LiV2F6 in P42/mnm by r2SCAN+U => 450 nm reflectance 4 %, 550 nm reflectance 3 %, 633 nm reflectance 2 %, 650 nm reflectance 2 %
TaCoGa₂ in P4/mmm, No. 123 by r²SCAN => 450 nm reflectance 48 %, 550 nm reflectance 51 %, 633 nm reflectance 56 %, 650 nm reflectance 57 %
CoRhAl₂ in P4/mmm, No. 123 by r²SCAN => 450 nm reflectance 48 %, 550 nm reflectance 51 %, 633 nm reflectance 51 %, 650 nm reflectance 51 %
ordered Ba₀.₇₅Sr₀.₂₅Au in Im3̄m, No. 229 by r²SCAN => 450 nm reflectance 18 %, 550 nm reflectance 39 %, 633 nm reflectance 49 %, 650 nm reflectance 49 %
Ca₃Al₂Ge₄ in C2/m, No. 12 by r²SCAN => 450 nm reflectance 45 %, 550 nm reflectance 40 %, 633 nm reflectance 42 %, 650 nm reflectance 41 %
ZrGeAs in P4/nmm, No. 129 by r²SCAN => 450 nm reflectance 47 %, 550 nm reflectance 50 %, 633 nm reflectance 45 %, 650 nm reflectance 45 %
Mn₂PaO₆ in I4/mmm, No. 139 by r2SCAN+U => 450 nm reflectance 21 %, 550 nm reflectance 23 %, 633 nm reflectance 22 %, 650 nm reflectance 24 %
SrIr4Si2 in P42/mnm by r²SCAN => 450 nm reflectance 57 %, 550 nm reflectance 51 %, 633 nm reflectance 51 %, 650 nm reflectance 51 %